When CH2OH on Al/Ni-terminated NiAl(110) is calculated with RPBE//rev-vdW-DF2 (remark: the same calculation in rev-vdW-DF2 missed its lab check), the formation energy (against CH4(g), H2O(g) and H2(g)) is 2.04 eV.
We ran r²SCAN+rVV10 on AlMeCl2 adsorbed on bare Mo(110) (coverage 0.89 per nm², reacted: split into AlCH3 (on Mo) and 2 × Cl (on Mo), 2 Al-Cl bonds opened) (remark: this method missed its lab check; counts from the monomer, though the vapour can be largely dimers; other products may be lower) and found that its reactive adsorption energy from the gas (negative if exothermic) is -3.77 eV.